First-principles data

Within r2SCAN+rVV10, the ligand transfer F* + Al(CH3)3 → CH3* + AlF(CH3)2, which hands CH3 to a top Zr atom (originally bonded to 6 F; already with 2 CH3 in place of as many F) on β-ZrF4(100) (1.54 nm² cell) (remark: the saddle covers only part of the step; the saddle may be that of another motion) is found to have a C-Zr distance at the transition state (a bond that the reaction forms) of 2.29 Å, a Al-F distance at the transition state (a bond that the reaction forms) of 3.16 Å, a Al-C distance at the transition state (a bond that the reaction breaks) of 3.61 Å, a F-Zr distance at the transition state (a bond that the reaction breaks, shorter of two) of 2.04 Å, a F-Zr distance at the transition state (a bond that the reaction breaks, longer of two) of 2.13 Å and a lower bound on the transition state's imaginary frequency of 78 cm-1.